With r2SCAN+rVV10, we obtain for the Mössbauer signal from 119Sn nuclei in SnPbH2Cl8 (C2/m) an isomer shift at Sn nuclei (CaSnO3 or SnO2 standard) of 0.70 mm/s, a tin quadrupole splitting Δ of 0.68 mm/s, a principal EFG component Vzz at the Sn site of -8.21 ×10²¹ V/m² and an EFG asymmetry (Sn) of 0.04.
Calculations on the 119Sn Mössbauer spectrum of Ba3CeSn2O9 (P-3m1) with r2SCAN yield an isomer shift at Sn nuclei (CaSnO3 or SnO2 standard) of 0.13 mm/s, a tin quadrupole splitting Δ of -0.08 mm/s, a principal EFG component Vzz at the Sn site of 0.94 ×10²¹ V/m² and an EFG asymmetry (Sn) of 0.00.